DFT results

r²SCAN+rVV10 predicts that triclinic AgPbH2Cl8 (space group P-1) has an electron effective mass along a direction 2° from the reciprocal axis c* of 6.9 mₑ and an electron effective mass along an axis tilted 7 degrees from [1−10] of 46 mₑ.
r²SCAN+rVV10 gives rhombohedral antimony triiodide (space group R-3) an electron mass m* in the basal (ab) plane of 0.90 mₑ and an effective mass of electrons along the crystallographic c axis of 1.3 mₑ.
r²SCAN+U predicts that monoclinic Sr2GaUO6 (space group P2_1/c) has an electron effective mass along [010] of 1.5 mₑ, an electron mass parallel to the a-axis of 1.9 mₑ and an effective electron mass along c* of 12 mₑ.
r²SCAN+rVV10 predicts that monoclinic Cs2Ce2PaS6 (space group C2/m) has an electron mass parallel to the a-axis of 8.2 mₑ and an electron effective mass along [010] of 9.2 mₑ.
r²SCAN+U predicts that triclinic CsCo(SeO4)2 (space group P-1) has an effective mass of electrons at an angle of 18° to the normal of the (100) plane of 2.9 mₑ and an electron effective mass at 18° from the b axis of 7.7 mₑ.
r²SCAN+U+rVV10 gives monoclinic KPbMnCl5 (space group C2/c) an electron effective mass along a direction 16° from the reciprocal axis c* of 2.2 mₑ, an effective mass of electrons at an angle of 16° to the crystallographic a axis of 4.0 mₑ and an electron effective mass along [010] of 5.5 mₑ.
r²SCAN+rVV10 predicts that monoclinic C19H13BrO2 (space group P2_1) has an electron effective mass along [010] of 2.0 mₑ and an electron mass parallel to the a-axis of 5.6 mₑ.
DFT (r2SCAN) gives Li4AgCl5 (space group P3m1) an electron mass m* in the basal (ab) plane of 0.57 mₑ.
DFT (r2SCAN) predicts that tetragonal BaGdCuO2(BO3) (space group P4bm) has an electron mass m* in the basal (ab) plane of 0.69 mₑ and an effective mass of electrons along the crystallographic c axis of 36 mₑ.
r²SCAN+U predicts that triclinic Li3V(PO4)2 (space group P-1) has an electron effective mass along [010] of 14 mₑ.
r²SCAN+rVV10 gives RbPmTe4 (space group P4/nbm) an electron mass m* in the basal (ab) plane of 0.38 mₑ and an effective mass of electrons along the crystallographic c axis of 5.1 mₑ.
r²SCAN+rVV10 gives orthorhombic Rb5AgO2(CO3) (space group Pmm2) an electron effective mass along [010] of 0.90 mₑ, an electron mass parallel to the a-axis of 1.1 mₑ and an effective mass of electrons along the crystallographic c axis of 2.9 mₑ.
r²SCAN+U predicts that double perovskite Sr2FeSbO6 (space group P2_1/c) has an electron effective mass along a direction 7° from the reciprocal axis c* of 2.0 mₑ, an electron effective mass along [010] of 2.9 mₑ and an effective mass of electrons at an angle of 7° to the crystallographic a axis of 3.0 mₑ.
r²SCAN+rVV10 predicts that monoclinic Fr2Zn2Se3 (space group C2/m) has an electron effective mass along a direction 10° from the reciprocal axis c* of 0.27 mₑ and a m_e* perpendicular to that axis of 0.18 mₑ.
r²SCAN+rVV10 gives monoclinic Fr4RbP4 (space group Cm) an electron effective mass in a direction tilted 5 degrees from the c axis of 0.32 mₑ, an electron effective mass along [010] of 2.1 mₑ and an effective mass of electrons at an angle of 5° to the normal of the (100) plane of 3.8 mₑ.
r²SCAN+rVV10 gives tetragonal ZrP2Se6 (space group P4_2/m) an electron mass m* in the basal (ab) plane of 0.89 mₑ and an effective mass of electrons along the crystallographic c axis of 0.82 mₑ.
DFT (r2SCAN) gives rhombohedral MgHf(SO4)3 (space group R3c) an electron mass m* in the basal (ab) plane of 5.1 mₑ and an effective mass of electrons along the crystallographic c axis of 4.2 mₑ.
DFT (r2SCAN) predicts that monoclinic K3Y2ScO6 (space group C2/m) has an electron effective mass along an axis tilted 5 degrees from [101] of 0.73 mₑ, an electron effective mass along [010] of 0.74 mₑ and an electron effective mass along an axis tilted 2 degrees from [10−1] of 0.84 mₑ.
r²SCAN+rVV10 predicts that trigonal TlAgICl (space group P3m1) has an electron mass m* in the basal (ab) plane of 0.26 mₑ and an effective mass of electrons along the crystallographic c axis of 1.0 mₑ.
DFT (r2SCAN) gives orthorhombic Er2S3 (erbium(III) sulfide) (space group Pnma) an electron effective mass along [010] of 0.35 mₑ, an effective mass of electrons along the crystallographic c axis of 0.48 mₑ and an electron mass parallel to the a-axis of 0.56 mₑ.
r²SCAN+rVV10 predicts that rhombohedral Tl4TmBi3S8 (space group R-3m) has an electron mass m* in the basal (ab) plane of 0.21 mₑ and an effective mass of electrons along the crystallographic c axis of 0.20 mₑ.
r²SCAN+rVV10 predicts that CsBaNbSe4 (space group P21/m) has an electron effective mass along [010] of 0.97 mₑ, an effective mass of electrons at an angle of 4° to the crystallographic a axis of 2.9 mₑ and an electron effective mass along a direction 4° from the reciprocal axis c* of 4.4 mₑ.
DFT (r2SCAN) predicts that Sc2CrHfS6 (space group R3) has an electron mass m* in the basal (ab) plane of 2.9 mₑ and an effective mass of electrons along the crystallographic c axis of 4.3 mₑ.
DFT (r2SCAN) predicts that Ag2CrF8 (space group P-1) has an effective mass of electrons at an angle of 4° to the crystallographic a axis of 0.43 mₑ, an electron effective mass along a direction 7° from the reciprocal axis c* of 3.3 mₑ and an electron effective mass at 8° from the b axis of 12 mₑ.